First-principles data

## SrC2N2Te2 [C2/c]
r2SCAN results
density: 3.885 g/cm³
mean distance to the nearest neighbour: 1.633 Å
lattice constant a: 11.24 Å
lattice constant b: 7.071 Å
lattice constant c: 8.496 Å
β of the conventional cell: 90.70 °

## GaGeN2 [P63/mmc]
PET-OMat-S (machine-learned potential) results
lowest optical phonon at the zone centre (negative if imaginary): 53.87 cm⁻¹

## Bi2TeSe [P3m1], under biaxial strain of +1% in the (0001) plane
PET-OMat-S+D3(BJ) (machine-learned potential) results
volume: 32 Å³/atom

## In2AsN [P-4m2], under biaxial strain of -2% in the (001) plane
r²SCAN+rVV10 results
volume: 21 Å³/atom

## Co2SiGe [P4/mmm], uniaxial strain ε = +2% along [110]
PBEsol results
lattice constant a: 4.020 Å
lattice constant c: 2.791 Å
density: 8.054 g/cm³
mean distance to the nearest neighbour: 2.447 Å
shortest distance from Co to its first shell of neighbours: 2.447 Å
longest distance from Co to its first shell of neighbours: 2.447 Å

## 2H-SiGe
GFN1-xTB (tight binding) results
longitudinal speed of sound in a polycrystal: 5.910 km/s
transverse speed of sound in a polycrystal: 3.238 km/s
elastic Debye temperature: 377.1 K

## TiAl [R-3m]
PBE results
density of states within about 0.2 eV of the Fermi level: 1.117 states/eV per atom
mean Fermi velocity: 2.856 10⁵ m/s
energy relative to the P-6m2 structure: 63.22 meV/atom

## T-phase BiFeO3
rSCAN results
net moment: 0.0 μB/atom
observed: BiFeO3 (perovskite): saturation moment per atom 0.01 μB (in a saturating field, 5 K, weak ferromagnetism of canted antiferromagnet, epitaxial film, SQUID magnetometry)

## GaAl3O6 [R3], under biaxial strain of +0.8% in the (0001) plane
PBE results
lattice constant a: 4.911 Å
lattice constant c: 13.19 Å
density: 4.460 g/cm³
mean distance to the nearest neighbour: 1.896 Å
shortest distance from Al to its first shell of neighbours: 1.889 Å
longest distance from Al to its first shell of neighbours: 2.011 Å

## Sr2RuSnO6 [I4/m], pressurized to 2.5 GPa
PBEsol results
density of states within about 0.2 eV of the Fermi level: 0.495 states/eV per atom
spin polarisation near the Fermi level: -99.58 %
largest spin moment on one atom: 1.045 μB

## Pb4S2SeTe [Pmm2]
HSE06@PBE results
remark: doubtful: the step to a band edge, which was taken from another method's bands, may not hold here
calculated smallest direct gap: 0.682 eV

## rock-salt HfC [Fm-3m]
optB88-vdW results
bulk modulus: 244 GPa
observed: bulk modulus 241 GPa (298 K)

## LaBiAl2O6 [P42/mcm], under biaxial strain of -1% in the (001) plane
r2SCAN results
hole mass (harmonic mean over directions): 0.763 m_e
energy relative to the unstrained cell: 2.592 meV/atom
mean in-plane stress, positive in tension: -3.662 GPa

## Hf3Zr2C2N3 [Cm]
PET-OMAD-S (machine-learned potential) results
energy of formation: -1.6 eV/atom

## Si3Ge2Sn [Imm2], under biaxial strain of +1% in the (001) plane
PET-OMat-S (machine-learned potential) results
volume: 24 Å³/atom

## WMoO6, sheet, under an in-plane biaxial strain of +2.4%
HSE03 results
calculated band gap: 0.8 eV